Q: What does r²SCAN give for an O atom (bonded to 2 In and 2 Ga; 2.65 Å from the defect) at an O vacancy (charge 0; the missing O was bonded to 3 In and 1 Ga; nearest metals Ga at 1.5 Å, In at 2.0 Å, In at 2.4 Å, In at 2.5 Å and Ga at 3.5 Å) in amorphous InGaO_x (In/Ga = 1/1) (remark: not checked against measurements; a learned potential made the glass; with the core hole its sign may differ)?
A: The initial-state oxygen 1s core-electron binding energy minus its mean value in the film without defects is -0.07 eV and the initial-state ΔBE(O 1s) vs. the same atom without the defect is -0.18 eV.

Q: What does r²SCAN give for an O atom (bonded to 1 Ga and 2 Zn; 3.08 Å from the defect) at an O vacancy holding one H (charge +1; as H on metal; the missing O was bonded to 2 Ga and 1 Zn; nearest metals Ga at 1.9 Å, Zn at 2.0 Å, Ga at 2.5 Å, Ga at 2.5 Å and Zn at 3.5 Å) in amorphous GaZnO_x (Ga/Zn = 2/1) (remark: not checked against measurements; a learned potential made the glass; includes a lasting rearrangement of the glass; without the cell's charged background, about 0.2 eV higher per unit of positive charge; with the core hole its sign may differ)?
A: The initial-state oxygen 1s core-electron binding energy minus its mean value in the film without defects is -0.02 eV and the initial-state ΔBE(O 1s) vs. the same atom without the defect is 0.04 eV.

Q: What does r²SCAN give for an O atom (bonded to 1 Ga and 2 Zn; to 1 In, 1 Ga and 2 Zn without the defect; 2.71 Å from the defect) at interstitial H (charge -1; as H on metal; nearest metals In at 1.8 Å, Zn at 2.1 Å, Ga at 2.7 Å, Zn at 3.1 Å and Ga at 3.5 Å) in amorphous multicomponent oxide with In, Ga and Zn cations in a mole ratio of 3:2:1 (remark: not checked against measurements; a learned potential made the glass; usually not the lowest form at this charge; without the cell's charged background, about 0.2 eV higher per unit of positive charge; with the core hole its sign may differ)?
A: The initial-state oxygen 1s core-electron binding energy minus its mean value in the film without defects is -0.41 eV and the initial-state ΔBE(O 1s) vs. the same atom without the defect is -0.61 eV.

Task: estimate the r²SCAN result for an O atom (bonded to 2 Ga and 1 Zn; 2.78 Å from the defect) (the higher in shift of 2 such) at interstitial H (charge +1; as a hydroxyl; nearest metals Ga at 2.3 Å, Ga at 2.4 Å, Zn at 2.5 Å, Zn at 2.9 Å and Ga at 3.1 Å) in amorphous multicomponent oxide with In, Ga and Zn cations in a mole ratio of 1:3:2 (remark: not checked against measurements; a learned potential made the glass; includes a lasting rearrangement of the glass; without the cell's charged background, about 0.2 eV higher per unit of positive charge; with the core hole its sign may differ).
Answer: initial-state oxygen 1s core-electron binding energy minus its mean value in the film without defects 0.27 eV and initial-state ΔBE(O 1s) vs. the same atom without the defect 0.06 eV

Task: estimate the r²SCAN result for an O atom (bonded to 1 In, 1 Ga and 1 Zn; 1.65 Å from the defect) at interstitial H (charge -1; as a hydroxyl; nearest metals Zn at 2.4 Å, In at 2.6 Å, Ga at 2.6 Å, Ga at 2.6 Å and Zn at 2.7 Å) in amorphous In-Ga-Zn oxide (In:Ga:Zn = 1:3:6) (remark: not checked against measurements; a learned potential made the glass; metals trap two of the electrons, and in HSE06 such forms are almost never as stable as charge +1; without the cell's charged background, about 0.2 eV higher per unit of positive charge; with the core hole its sign may differ).
Answer: initial-state oxygen 1s core-electron binding energy minus its mean value in the film without defects 0.09 eV and initial-state ΔBE(O 1s) vs. the same atom without the defect 0.17 eV

Q: What does r²SCAN give for an O atom (bonded to 3 In; to 4 In without the defect; 2.84 Å from the defect) at an O vacancy with one H 3.8 Å away (charge -1; as H on metal; the missing O was bonded to 3 In; the metals nearest to the vacant site are In at 1.8 Å, In at 1.9 Å, In at 2.2 Å, In at 3.5 Å and In at 3.5 Å) in amorphous In2O3 (a-In2O3) (remark: not checked against measurements; a learned potential made the glass; it may ionize in a larger cell; metals trap two of the electrons, and in HSE06 such forms are almost never as stable as charge +1; without the cell's charged background, about 0.2 eV higher per unit of positive charge; with the core hole its sign may differ)?
A: The initial-state oxygen 1s core-electron binding energy minus its mean value in the film without defects is 0.02 eV and the initial-state ΔBE(O 1s) vs. the same atom without the defect is -0.06 eV.

Q: What does r²SCAN give for an O atom (bonded to 1 Ga and 3 Zn; to 1 Ga and 2 Zn without the defect; 3.79 Å from the defect) at an O vacancy (charge 0; the missing O was bonded to 2 Ga and 1 Zn; nearest metals Ga at 1.7 Å, Zn at 1.9 Å, Ga at 2.9 Å, Ga at 3.0 Å and Ga at 3.6 Å) in amorphous Ga-Zn oxide (Ga:Zn = 1:1) (remark: not checked against measurements; a learned potential made the glass; includes a lasting rearrangement of the glass; with the core hole its sign may differ)?
A: The initial-state oxygen 1s core-electron binding energy minus its mean value in the film without defects is 0.34 eV and the initial-state ΔBE(O 1s) vs. the same atom without the defect is 0.41 eV.

Task: estimate the r²SCAN result for an O atom (bonded to 3 In; 3.91 Å from the defect) at interstitial H (charge -1; as a hydroxyl; nearest metals Ga at 2.5 Å, In at 2.7 Å, In at 2.9 Å, In at 2.9 Å and In at 2.9 Å) in amorphous multicomponent oxide with In, Ga and Zn cations in a mole ratio of 10:1:1 (remark: not checked against measurements; a learned potential made the glass; metals trap two of the electrons, and in HSE06 such forms are almost never as stable as charge +1; without the cell's charged background, about 0.2 eV higher per unit of positive charge; with the core hole its sign may differ).
Answer: initial-state oxygen 1s core-electron binding energy minus its mean value in the film without defects -0.92 eV and initial-state ΔBE(O 1s) vs. the same atom without the defect -0.12 eV

Q: What does r²SCAN give for an O atom (neighbours In at 2.19 Å (which has 6 O), In at 2.20 Å (6 O), In at 2.24 Å (6 O), In at 2.36 Å (6 O), In at 2.46 Å (6 O)) in amorphous multicomponent oxide with In, Ga and Zn cations in a mole ratio of 4:1:1 (defect-free quenched configuration #6) (remark: not checked against measurements; a learned potential made the glass)?
A: The initial-state oxygen 1s core-electron binding energy minus its mean value in the film without defects is 0.14 eV.

Q: What does r²SCAN give for an O atom (bonded to 1 In, 1 Ga and 1 Zn; 3.52 Å from the defect) at an O vacancy (charge +2; the missing O was bonded to 4 Zn; nearest metals Zn at 2.2 Å, Zn at 2.5 Å, Zn at 2.6 Å, Ga at 3.3 Å and Ga at 3.6 Å) in amorphous multicomponent oxide with In, Ga and Zn cations in a mole ratio of 1:1:2 (remark: not checked against measurements; a learned potential made the glass; without the cell's charged background, about 0.2 eV higher per unit of positive charge; with the core hole its sign may differ)?
A: The initial-state oxygen 1s core-electron binding energy minus its mean value in the film without defects is 0.00 eV and the initial-state ΔBE(O 1s) vs. the same atom without the defect is 0.17 eV.

Task: estimate the r²SCAN result for an O atom (bonded to 2 Ga and 1 Zn; 2.19 Å from the defect) at an O vacancy (charge 0; the missing O was bonded to 3 Ga and 1 Zn; nearest metals Ga at 1.4 Å, Ga at 1.8 Å, Zn at 2.6 Å, Ga at 2.8 Å and Ga at 3.5 Å) in amorphous GaZnO_x (Ga/Zn = 5/1) (remark: not checked against measurements; a learned potential made the glass; includes a lasting rearrangement of the glass; with the core hole its sign may differ).
Answer: initial-state oxygen 1s core-electron binding energy minus its mean value in the film without defects 0.02 eV and initial-state ΔBE(O 1s) vs. the same atom without the defect 0.40 eV

Q: What does r²SCAN give for an O atom (bonded to 1 In and 2 Ga; 3.23 Å from the defect) at an O vacancy with one H 2.3 Å away (charge -1; as H on metal; the missing O was bonded to 1 In and 3 Ga; the metals nearest to the vacant site are Ga at 1.6 Å, Ga at 1.7 Å, Ga at 2.3 Å, In at 2.7 Å and Ga at 3.3 Å) in amorphous In-Ga oxide (In:Ga = 1:2) (remark: not checked against measurements; a learned potential made the glass; metals trap two of the electrons, and in HSE06 such forms are almost never as stable as charge +1; without the cell's charged background, about 0.2 eV higher per unit of positive charge; with the core hole its sign may differ)?
A: The initial-state oxygen 1s core-electron binding energy minus its mean value in the film without defects is -0.20 eV and the initial-state ΔBE(O 1s) vs. the same atom without the defect is -0.01 eV.

Task: estimate the r²SCAN result for an O atom (bonded to 3 In and 1 Zn; 2.83 Å from the defect) at interstitial H (charge -1; as H on metal; nearest metals Zn at 1.8 Å, In at 2.0 Å, In at 3.3 Å, In at 3.3 Å and In at 3.4 Å) in amorphous InZnO_x (In/Zn = 5/1) (remark: not checked against measurements; a learned potential made the glass; usually not the lowest form at this charge; without the cell's charged background, about 0.2 eV higher per unit of positive charge; with the core hole its sign may differ).
Answer: initial-state oxygen 1s core-electron binding energy minus its mean value in the film without defects -0.13 eV and initial-state ΔBE(O 1s) vs. the same atom without the defect -0.32 eV

Q: What does r²SCAN give for an O atom (bonded to 1 In and 3 Ga; 3.88 Å from the defect) at an O vacancy (charge 0; the missing O was bonded to 1 In and 2 Ga; nearest metals Ga at 1.6 Å, In at 1.7 Å, Ga at 2.2 Å, Zn at 2.9 Å and In at 3.1 Å) in amorphous multicomponent oxide with In, Ga and Zn cations in a mole ratio of 2:3:1 (remark: not checked against measurements; a learned potential made the glass; with the core hole its sign may differ)?
A: The initial-state oxygen 1s core-electron binding energy minus its mean value in the film without defects is 0.29 eV and the initial-state ΔBE(O 1s) vs. the same atom without the defect is 0.32 eV.

Task: estimate the r²SCAN result for an O atom (bonded to 1 Ga and 3 Zn; 2.76 Å from the defect) at an O vacancy (charge 0; the missing O was bonded to 2 Ga and 2 Zn; nearest metals Ga at 1.5 Å, Zn at 1.5 Å, Ga at 1.9 Å, Zn at 2.9 Å and Ga at 3.5 Å) in amorphous GaZnO_x (Ga/Zn = 1/2) (remark: not checked against measurements; a learned potential made the glass; with the core hole its sign may differ).
Answer: initial-state oxygen 1s core-electron binding energy minus its mean value in the film without defects 1.00 eV and initial-state ΔBE(O 1s) vs. the same atom without the defect 0.00 eV

Q: What does r²SCAN give for an O atom (bonded to 1 In, 1 Ga and 2 Zn; 2.60 Å from the defect) at an O vacancy holding one H (charge -1; as H on metal; the missing O was bonded to 1 In, 1 Ga and 2 Zn; nearest metals Ga at 1.7 Å, Zn at 1.9 Å, In at 2.1 Å, Zn at 2.2 Å and Zn at 3.4 Å) in amorphous InGaZnO4 (cooled at 270 K/ps) (remark: not checked against measurements; a learned potential made the glass; metals trap two of the electrons, and in HSE06 such forms are almost never as stable as charge +1; without the cell's charged background, about 0.2 eV higher per unit of positive charge; with the core hole its sign may differ)?
A: The initial-state oxygen 1s core-electron binding energy minus its mean value in the film without defects is 0.18 eV and the initial-state ΔBE(O 1s) vs. the same atom without the defect is -0.16 eV.

Task: estimate the r²SCAN result for an O atom (bonded to 3 Ga; 2.90 Å from the defect) at an O vacancy holding one H (charge -1; as H on metal; the missing O was bonded to 3 Ga; nearest metals Ga at 1.7 Å, Ga at 1.9 Å, Ga at 2.1 Å, Ga at 3.1 Å and Ga at 3.3 Å) in amorphous Ga2O3 (a-Ga2O3) (remark: not checked against measurements; a learned potential made the glass; metals trap two of the electrons; includes a lasting rearrangement of the glass; without the cell's charged background, about 0.2 eV higher per unit of positive charge; with the core hole its sign may differ).
Answer: initial-state oxygen 1s core-electron binding energy minus its mean value in the film without defects -0.60 eV and initial-state ΔBE(O 1s) vs. the same atom without the defect 0.01 eV

Task: estimate the r²SCAN result for an O atom (bonded to 1 In, 1 Ga and 1 Zn; 2.91 Å from the defect) at an O vacancy holding one H (charge -1; as H on metal; the missing O was bonded to 3 Ga; nearest metals Ga at 1.7 Å, Ga at 1.7 Å, Ga at 1.7 Å, Ga at 3.5 Å and Ga at 3.7 Å) in amorphous multicomponent oxide with In, Ga and Zn cations in a mole ratio of 1:4:1 (remark: not checked against measurements; a learned potential made the glass; metals trap two of the electrons, and in HSE06 such forms are almost never as stable as charge +1; without the cell's charged background, about 0.2 eV higher per unit of positive charge; with the core hole its sign may differ).
Answer: initial-state oxygen 1s core-electron binding energy minus its mean value in the film without defects -1.15 eV and initial-state ΔBE(O 1s) vs. the same atom without the defect -0.05 eV

Q: What does r²SCAN give for an O atom (bonded to 2 In and 2 Zn; 2.75 Å from the defect) at interstitial H (charge -1; as H on metal; nearest metals In at 1.9 Å, In at 2.0 Å, Zn at 2.8 Å, In at 2.9 Å and Zn at 3.1 Å) in amorphous In-Zn oxide (In:Zn = 1:2) (remark: not checked against measurements; a learned potential made the glass; usually not the lowest form at this charge; without the cell's charged background, about 0.2 eV higher per unit of positive charge; with the core hole its sign may differ)?
A: The initial-state oxygen 1s core-electron binding energy minus its mean value in the film without defects is -0.13 eV and the initial-state ΔBE(O 1s) vs. the same atom without the defect is -0.25 eV.

Task: estimate the r²SCAN result for an O atom (bonded to 2 In and 2 Ga; 3.07 Å from the defect) at an O vacancy (charge 0; the missing O was bonded to 4 In; nearest metals In at 1.8 Å, In at 2.1 Å, In at 2.3 Å, In at 2.7 Å and Ga at 3.7 Å) in amorphous InGaO_x (In/Ga = 2/1) (remark: not checked against measurements; a learned potential made the glass; with the core hole its sign may differ).
Answer: initial-state oxygen 1s core-electron binding energy minus its mean value in the film without defects 0.32 eV and initial-state ΔBE(O 1s) vs. the same atom without the defect -0.03 eV

Q: What does r²SCAN give for an O atom (bonded to 4 In; 2.52 Å from the defect) at an O vacancy with one H 2.3 Å away (charge -1; as H on metal; the missing O was bonded to 4 In; the metals nearest to the vacant site are Ga at 1.6 Å, In at 2.2 Å, In at 2.3 Å, In at 2.6 Å and In at 3.7 Å) in amorphous InGaO_x (In/Ga = 3/1) (remark: not checked against measurements; a learned potential made the glass; it may ionize in a larger cell; metals trap two of the electrons, and in HSE06 such forms are almost never as stable as charge +1; without the cell's charged background, about 0.2 eV higher per unit of positive charge; with the core hole its sign may differ)?
A: The initial-state oxygen 1s core-electron binding energy minus its mean value in the film without defects is 0.28 eV and the initial-state ΔBE(O 1s) vs. the same atom without the defect is 0.09 eV.

Task: estimate the r²SCAN result for an O atom (bonded to 3 Ga; 2.85 Å from the defect) at an O vacancy (charge 0; the missing O was bonded to 3 Ga; nearest metals Ga at 1.4 Å, Ga at 1.7 Å, Ga at 2.1 Å, Ga at 3.1 Å and Ga at 3.6 Å) in amorphous InGaO_x (In/Ga = 1/5) (remark: not checked against measurements; a learned potential made the glass; with the core hole its sign may differ).
Answer: initial-state oxygen 1s core-electron binding energy minus its mean value in the film without defects 0.07 eV and initial-state ΔBE(O 1s) vs. the same atom without the defect 0.00 eV

Q: What does r²SCAN give for an O atom (bonded to 2 In and 2 Zn; 2.84 Å from the defect) at an O vacancy with one H 2.2 Å away (charge -1; as H on metal; the missing O was bonded to 2 In and 1 Zn; the metals nearest to the vacant site are Zn at 1.7 Å, In at 1.7 Å, In at 1.9 Å, Zn at 3.1 Å and Zn at 3.5 Å) in amorphous InZnO_x (In/Zn = 1/1) (remark: not checked against measurements; a learned potential made the glass; it may ionize in a larger cell; metals trap two of the electrons, and in HSE06 such forms are almost never as stable as charge +1; without the cell's charged background, about 0.2 eV higher per unit of positive charge; with the core hole its sign may differ)?
A: The initial-state oxygen 1s core-electron binding energy minus its mean value in the film without defects is -0.26 eV and the initial-state ΔBE(O 1s) vs. the same atom without the defect is 0.03 eV.

Task: estimate the r²SCAN result for an O atom (bonded to 1 In and 2 Zn; 3.79 Å from the defect) at interstitial H (charge -1; as a hydroxyl; nearest metals Zn at 2.5 Å, Zn at 2.6 Å, In at 2.7 Å, In at 2.8 Å and In at 2.9 Å) in amorphous In-Zn oxide (In:Zn = 2:1) (remark: not checked against measurements; a learned potential made the glass; metals trap two of the electrons, and in HSE06 such forms are almost never as stable as charge +1; includes a lasting rearrangement of the glass; without the cell's charged background, about 0.2 eV higher per unit of positive charge; with the core hole its sign may differ).
Answer: initial-state oxygen 1s core-electron binding energy minus its mean value in the film without defects -0.31 eV and initial-state ΔBE(O 1s) vs. the same atom without the defect 0.05 eV